Simulation summary

r2SCAN+rVV10 predicts that rhombohedral (NF3)(CF4) [R3m] has a ΔH_f of -1.37 eV atom⁻¹.

r2SCAN+rVV10 gives hexagonal Hf3AsSe2 [P-62m] a ΔH_f of -1.29 eV atom⁻¹.